Formula; Case; Theory; Remark; Seebeck coefficient S at T = 300 K and doping concentration 1e+18 cm⁻³ [μV/K]; Seebeck coefficient S at T = 300 K and doping concentration 1e+19 cm⁻³ [μV/K]; Seebeck coefficient S at T = 300 K and doping concentration 1e+20 cm⁻³ [μV/K]; Seebeck coefficient S at T = 300 K and doping concentration 1e+21 cm⁻³ [μV/K]
β-LiAsSe2; positive charge carriers (holes); r²SCAN + spin-orbit coupling; The undoped crystal's own electrons and holes change the coefficient by 10 μV/K or more up to 10¹⁹ per cm³ at 900 K, and the second set's often at heavier doping and lower temperature too. Those values, of which some even have their sign reversed, hang on the gap, and on giving electrons and holes the same relaxation time. r2SCAN usually makes a gap too narrow. HSE06 gives these bands a gap of 1.21 eV; 572; 376; 194; 71